Calculations on an O atom (bonded to F and 2 Al of the surface) of reacted atomic O (turned into FO (with F from the slab, on Al)) on fluorinated α-Al2O3(0001), with 15.3 bridging F per nm² (coverage 0.73 per nm²) with HSE06 ΔSCF on r²SCAN+rVV10 geometries (remark: its lab check passed, but had no case like this; other products may be lower; less sure, as electrons probably drifted into a level that the hole pulls down) yield a core-level O 1s binding energy (from the vacuum level of the adsorbate-free surface, calibrated to one measured line) of 540.79 eV and a core-level O 1s binding-energy shift (relative to the substrate's own line) of 2.53 eV.
With r²SCAN ΔSCF on r²SCAN+rVV10 geometries, we obtain for a surface O atom (bonded to Si, and to W of the adsorbate; 0.4 Å below the adsorbate-free surface's top heavy atom) beside the adsorbed product of the step O-H* + O-W(NtBu)2(NMe2)* → (O)2W(NtBu)2* + HNMe2 (earlier: W(NtBu)2(NMe2)2 binds at O-H and loses NMe2 as HNMe2) on amorphous SiO2 with 4.1 OH per nm² (coverage 0.69 per nm²) (remark: its lab check passed, but had no case like this; one small patch, and a learned potential made the glass; the surface is metastable, as it has a lower form; the product may have lower forms) a core-level O 1s binding energy (from the vacuum level of the adsorbate-free surface, calibrated to one measured line) of 537.04 eV, a core-level O 1s binding-energy shift (relative to the substrate's own line) of -1.16 eV, an initial-state part of the O 1s shift (relative to the substrate's own line) of -0.41 eV and a final-state (screening) part of the O 1s shift (relative to the substrate's own line) of -0.75 eV.
Calculations on an O atom (in CO; bonded to C) of reacted Mo(CO)6 (split into C5MoO5 (on Mo and O) and CO (on Mo)) on half-monolayer (2×1) phase of O in triply coordinated sites on Mo(110) (adsorbed at a surface density of 0.89 × 10¹⁴ per cm²) with PBEsol ΔSCF on r²SCAN+rVV10 geometries (remark: its lab check passed, but had no case like this; other products may be lower) yield a core-level O 1s binding energy (from the Fermi level, calibrated to one measured line) of 531.44 eV.
Calculations on an O atom (bonded to C) of intact adsorbed CO on Ru(0001)-(2×2) with 0.25 ML of O in hcp sites (adsorbed at a surface density of 0.99 × 10¹⁴ per cm²) with PBEsol ΔSCF on r²SCAN+rVV10 geometries yield a core-level O 1s binding energy (from the Fermi level, calibrated to one measured line) of 531.87 eV.
Calculations on an O atom (in C10H14InO4; bonded to C and In; accepting an H bond from O; one of 4 alike) of the adsorbed product of the step O-H* + In(acac)3 → O-In(acac)2* + Hacac on InGaZnO$_4$ (amorphous, 6.9 surface OH per nm²) (adsorbed at a surface density of 0.86 × 10¹⁴ per cm²) with PBEsol ΔSCF on r²SCAN+rVV10 geometries (remark: its lab check passed, but had no case like this; one small patch, and a learned potential made the glass; the surface is metastable, as it has a lower form; the product may have lower forms) yield a core-level O 1s binding energy (from the vacuum level of the adsorbate-free surface, calibrated to one measured line) of 536.45 eV and a core-level O 1s binding-energy shift (relative to the substrate's own line) of 1.81 eV.
Calculations on a surface O atom (bonded to Hf, and to Mo of the adsorbate; accepting an H bond from O; 0.1 Å above the adsorbate-free surface's top heavy atom) beside the adsorbed product of the step O-H* + MoO2Cl2 → O-MoO2Cl* + HCl on hydroxylated ($\bar{1}$11) face of monoclinic-phase HfO$_2$ bearing 2.3 terminal and 2.3 bridging OH groups per square nanometer (adsorbed at a surface density of 0.76 × 10¹⁴ per cm²) with HSE06 ΔSCF on r²SCAN+rVV10 geometries (remark: its lab check passed, but had no case like this; the product may have lower forms) yield a core-level O 1s binding energy (from the vacuum level of the adsorbate-free surface, calibrated to one measured line) of 536.37 eV and a core-level O 1s binding-energy shift (relative to the substrate's own line) of 1.17 eV.
With HSE06 ΔSCF on r²SCAN+rVV10 geometries, we obtain for an O atom (in C2H5O2; bonded to H and C) of reacted acetic acid (turned into C2H5O2 (with H from the slab, on Si)) on Si$_{0.5}$Ge$_{0.5}$(100)-(2×1) slab whose dimer atoms each carry one H (adsorbed at a surface density of 0.82 × 10¹⁴ per cm²) (remark: one random arrangement of the alloy; other products may be lower) a core-level O 1s binding energy (from the vacuum level of the adsorbate-free surface, calibrated to one measured line) of 537.62 eV.
Calculations on an O atom (in ClMoO2; bonded to Mo, and to Zr of the surface; one of 2 alike) of the adsorbed product of the step O-H* + MoO2Cl2 → O-MoO2Cl* + HCl on hydroxylated monoclinic ZrO$_2$($\bar{1}$11) surface (4.5 bridging OH/nm²) (adsorbed at a surface density of 0.75 × 10¹⁴ per cm²) with HSE06 ΔSCF on r²SCAN+rVV10 geometries (remark: its lab check passed, but had no case like this; the product may have lower forms) yield a core-level O 1s binding energy (from the vacuum level of the adsorbate-free surface, calibrated to one measured line) of 535.54 eV and a core-level O 1s binding-energy shift (relative to the substrate's own line) of 0.90 eV.
With HSE06 ΔSCF on r²SCAN+rVV10 geometries, we obtain for an O atom (in C5H9O2; bonded to H and C; donating an H bond to O) of reacted acetylacetone (enol) (turned into C5H9O2 (with H from the slab, on Si)) on hydrogen-terminated silicon (111) with one hydrogen atom on each outermost silicon atom (adsorbed at a surface density of 0.87 × 10¹⁴ per cm²) (remark: other products may be lower) a core-level O 1s binding energy (from the vacuum level of the adsorbate-free surface, calibrated to one measured line) of 537.34 eV.
With PBEsol ΔSCF on r²SCAN+rVV10 geometries, we obtain for an O atom (in ClMoO2; bonded to Mo, and to Y of the surface; one of 2 alike) of the adsorbed product of the step O-H* + MoO2Cl2 → O-MoO2Cl* + HCl on hydroxylated cubic bixbyite Y$_2$O$_3$(111) (3.1 bridging OH/nm²) (adsorbed at a surface density of 0.52 × 10¹⁴ per cm²) (remark: its lab check passed, but had no case like this; the product may have lower forms; less sure, as electrons probably drifted into a level that the hole pulls down) a core-level O 1s binding energy (from the vacuum level of the adsorbate-free surface, calibrated to one measured line) of 535.79 eV and a core-level O 1s binding-energy shift (relative to the substrate's own line) of 2.64 eV.